DFT results

An In atom (bonded to 5 O; 2.54 Å from the defect) at interstitial H (charge +1; as a hydroxyl; nearest metals In at 2.5 Å, Zn at 2.6 Å, Zn at 2.8 Å, Ga at 2.9 Å and Zn at 3.2 Å) in low-density a-InGaZnO₄ (ρ = 5.53 g/cm³) was studied in LAK on r²SCAN geometries (remark: such values missed their lab check, which had only other elements; a learned potential made the glass), where its ¹¹⁵In NQCC (C_Q) equals -177 MHz. Within B2GP-PLYP-D3(BJ)//ωB97X-D3(BJ), the gas-phase dissociative ionization e⁻ + Me2S2 → CH3SS + CH3⁺ + 2 e⁻ (parent molecule: dimethyl disulfide) (remark: not checked against measurements) is found to have a thermochemical threshold at 0 K of 12.15 eV. Within ωB97X-D3(BJ), gaseous Co(CO)(NO)(SMe2)⁻ (doublet, anion of: carbonyl(dimethyl sulfide)(nitrosyl)cobalt) is found to have a Co Hirshfeld charge of -0.20 e, a net Hirshfeld charge on coordinated CO of -0.41 e, a Hirshfeld charge on the nitrosyl ligand of -0.47 e, a Hirshfeld charge on the dimethyl sulfide ligand of 0.07 e, a Hirshfeld spin population ρ_spin(Co) of -0.95 and a Hirshfeld fragment spin population ρ_spin of the carbonyl ligand of 0.43. Within LDA, vacancy-compensated Al-doped Pca2₁ Hf₀.₅Zr₀.₅O₂, Al on 6.25% of cation sites and vacancies on 1.56% of O sites ((001) film at +2% biaxial strain, one quasi-random Hf15Zr15Al2O63 cell) (remark: not checked against measurements) is found to have a unit-cell parameter a of 5.282 Å, a lattice constant b of 5.077 Å and a c-axis lattice constant of 4.943 Å. A surface Ru atom (bonded to 9 Ru, and to C of the adsorbate; 0.1 Å above the adsorbate-free surface's top heavy atom) beside reacted Mo(C6H6)2 (split into C12H10Mo (on Ru) and 2 × H (on Ru)) on uncovered (0001) face of ruthenium (coverage 0.99 per nm²) was studied in RPBE ΔSCF on r²SCAN+rVV10 geometries (remark: its lab check passed, but had no case like this; other products may be lower), where its binding energy of the Ru 3d5/2 photoemission line (zero at the Fermi level, calibrated using one measured line) equals 279.67 eV and its Ru 3d5/2 BE shift from the substrate signal equals -0.32 eV. Within ωB97M-V/SMD//B3LYP-D4, the aqueous oxidation of the Si-H bond of Si(OSiH3)2(SiH3)-H (a cluster model of silicon's native oxide) by H2O2 (3 further explicit waters, etchant at 1 mol/L, multistep oxidation) (remark: this method missed its lab check) is found to have a Gibbs free energy barrier at 25 °C (largest rise from the reactants or any preceding minimum) of 117.3 kJ mol⁻¹, a log10 of the pseudo-first-order Eyring rate constant per bond in s⁻¹ at 25 °C and 1 mol/L etchant of -7.8 and a decimal logarithm of the second-order Eyring rate coefficient per bond in dm³ mol⁻¹ s⁻¹ at 25 °C and infinite dilution of -7.8. A H interstitial defect next to the C self-interstitial in 4H-silicon carbide (4H polytype, charge -1, on the C site with 4 Si at 1.88 to 1.90 Å, atom: C with 1 C at 1.47 Å and 3 Si at 1.76 to 1.94 Å, bonded to the defect's own C) was studied in PBEsol ΔSCF on r²SCAN geometries (remark: such values missed their lab check), where its C 1s binding energy shift with respect to the corresponding site in the pristine bulk equals -1.33 eV and its C 1s core-level shift with respect to the site-averaged pristine bulk value equals -1.36 eV. wurtzite Al0.75Sc0.25N with Y on 16.7% of the cation sites ((0001) film at -1% biaxial strain, one quasi-random Al28Sc12Y8N48 cell) was studied in LDA (remark: not checked against measurements), where its low-frequency dielectric constant for E ⊥ c, clamped cell equals 10.61 and its low-frequency dielectric constant for E ∥ c, clamped cell equals 14.42. Within ωB97M-V//ωB97X-D3(BJ), the gas-phase electron-impact dissociative ionization e + RhCl₂(NH₂) → RhCl(NH₂)⁺ + Cl + 2e (remark: not checked against measurements; a ground state's spin is unsure) is found to have a thermochemical threshold at 0 K of 11.44 eV. TaCl₅ adsorbed at the a-Al₂O₃ surface with an F density of 7.2 per nm² (coverage 0.90 per nm², intact) was studied in r²SCAN+rVV10 (remark: one small patch, and a learned potential made the glass; the surface is metastable, as it has a lower form; a bond of the surface opens), where its deformation energy of the surface equals 6.91 eV, its adsorbate deformation energy equals 2.73 eV, its interaction energy between the deformed adsorbate and the deformed surface equals -11.13 eV, its non-local dispersion part of the adsorption energy equals -0.42 eV, its ΔZPE of adsorption equals 0.03 eV and its highest harmonic wavenumber of the adsorbate equals 504 cm^-1. loss of one F atom from adsorbed SiCl₃F to the surface, forming SiCl₃* and F*, on Si-terminated Mo₅Si₃(110) was studied in RPBE//rev-vdW-DF2, where its transition-state energy relative to the gas-phase reactant equals 1.30 eV. Within ωB97M-V/C-PCM//B3LYP-D4, Si-Si oxidation in the SiH₂(SiH₃)-SiH₃ silicon cluster model by H₂O₂(aq) (3 further explicit waters, etchant at 1 mol/L, an alternative to the lowest path found, multistep oxidation) (remark: this method missed its lab check) is found to have a Gibbs free energy barrier at 25 °C (largest rise from the reactants or any preceding minimum) of 147.8 kJ mol⁻¹. A B atom (bonded to 3 O of the surface) of the adsorbed product of the step O-H* + (O)2BCl* → (O)3B* + HCl (earlier: BCl3 binds at O-H and loses Cl as HCl, then the grafted group loses Cl as HCl to another O-H) on amorphous SiO₂ with 4.1 OH groups/nm² (coverage 0.69 per nm²) was studied in r²SCAN ΔSCF on r²SCAN+rVV10 geometries (remark: not checked against measurements; one small patch, and a learned potential made the glass; the surface is metastable, as it has a lower form; the product may have lower forms), where its B 1s XPS peak shift in binding energy, referenced to B with 3 bonded Cl neighbours in BCl₃ vapour equals -0.92 eV, its B 1s CLS in the initial-state approximation, relative to B bonded to 3 Cl in an isolated BCl₃ molecule equals -1.14 eV and its screening term in ΔEB(B 1s) relative to B bound to 3 Cl in BCl₃(g) equals 0.22 eV. Mn-for-Al substitution at the (211) twin boundary in θ-CuAl₂ (one solute atom per 0.74 nm²) was studied in PBEsol (remark: not checked against measurements), where its free-surface minus interface segregation energy per solute atom (Rice-Wang, negative = embrittling), with the solute at its as-cleaved surface site equals 0.70 eV. the loss of one H atom from adsorbed CH₃N(CH)CH₂CH(CH₃)O to the Ni(111) surface, leaving CH₃N(C)CH₂CH(CH₃)O* and H* was studied in r²SCAN+rVV10//rev-vdW-DF2 (remark: not checked against measurements), where its ΔEr (each adsorbed species calculated separately) equals -0.73 eV. the gas-phase dissociative electron attachment e⁻ + TiCl(OEt) → Ti(OEt)⁻ + Cl was studied in ωB97M-V//ωB97X-D3(BJ) (remark: not checked against measurements), where its thermochemical threshold at 0 K equals 4.50 eV.